Calculated properties

Crystal, Symmetry, Method, Maximum on-site magnetic moment [Bohr magnetons], Saturation magnetisation μ_0M_s [T], Unsigned degree of spin polarisation at EF [%], min(E_non-FM) − EFM [meV per magnetic atom]
Sc₂MnCo₄Al, R-3m, r²SCAN, 3.48, 0.00, 0.0, -31.2
Th₂Co₁₅Ni₂, R-3m, r²SCAN, 1.84, 1.17, 68, 157